First-principles data

Crystal & Symmetry & Case & Functional & Magnetic moment per atom [μB/atom] & expt. \\
\hline
orthorhombic FePtNi$_{2}$ & #47 & ε$_{biax}$ = -1.2% in the (001) plane & AM05 & 1.06 & - \\
cubic MnFe$_{2}$Si & #225 & - & WC & 0.75 & saturation moment per atom = 0.583 μB (L2_1) \\
Fe4PbSi3 & R3 & - & rSCAN & 0.75 & - \\
orthorhombic CdCoO$_{2}$ & #26 & collinear AFM, moments changing sign from one (100) plane to the next & r2SCAN & 0.00 & - \\
rhombohedral Ca$_{7}$MnRh$_{2}$O$_{12}$ & #155 & - & r2SCAN & 0.14 & - \\
orthorhombic GdCo$_{6}$Ge$_{6}$ & #63 & - & PBE+U & 0.56 & - \\
OsFe5Pt2 & Cmmm & - & PBE & 1.45 & - \\
tetragonal HoOs$_{2}$Sn$_{2}$ & #139 & - & PBE+U & 0.83 & - \\
MnSiS$_{3}$ & - & free-standing 2D crystal, constrained to the ZnSiS$_{3}$ lattice & LDA & 0.54 & - \\
orthorhombic Mn$_{2}$Co$_{2}$N & #65 & applied [010]–[100] shear of +1.5% & PBEsol & 1.32 & - \\
rhombohedral Ca$_{3}$ScFeO$_{6}$ & #167 & - & PBE+U & 0.00 & - \\
hexagonal BiVSe$_{4}$ & #187 & - & PBE+D3(BJ) & 0.16 & - \\
D022 VPd3 & I4/mmm & - & r2SCAN & 0.31 & - \\
rhombohedral Ba$_{3}$IrMn$_{2}$O$_{9}$ & #166 & - & PBE+U & 0.53 & - \\
monoclinic Ti$_{3}$VO$_{8}$ & #8 & ε$_{biax}$ = +1% in the (001) plane & PBE & 0.08 & - \\
hexagonal W$_{2}$Mn$_{3}$Si & #194 & -1.2% [0001] uniaxial strain & AM05 & 0.62 & - \\
hexagonal Mn$_{10}$PdAg$_{3}$ & #194 & - & PBE & 2.79 & - \\
trigonal LiFeS$_{2}$ & #164 & - & WC & 0.25 & - \\
tetragonal MnCoNi$_{6}$ & #123 & ε$_{biax}$ = +1.6% in the (001) plane & LDA & 1.07 & - \\
V2Ni2O3F9 & C2 & - & PBE+U & 0.31 & - \\
tetragonal Co$_{2}$Ir & #139 & - & PW91 & 0.00 & - \\
hexagonal Li$_{2}$MnV$_{3}$O$_{8}$ & #186 & applied [1$\bar{1}$00]–[0001] shear of +3% & PBE & 0.57 & - \\
tetragonal La$_{7}$Fe$_{2}$Pb & #127 & - & PBE & 0.00 & - \\
KTiS2 & R-3m & - & LDA (VWN) & 0.08 & - \\